DFT results

At the rev-vdW-DF2 level, the band of the O-H stretch of weakly hydrogen-bonded OH bonded to Si (the lower in wavenumber of 2 such; one mode per cell) at the reacting site before the step Al-O-H* + HfCl4 → Al-O-HfCl3* + HCl (earlier: AlMe3 monomer binds at O-H and loses Me as CH4, then H2O replaces the grafted group's Me with OH, releasing CH4 (twice)) on α-cristobalite SiO2(101) with 4.9 single silanols per nm² (1.6 nm² cell) (remark: such values missed their lab check in r2SCAN+rVV10) shows a harmonic wavenumber of 3549 cm-1.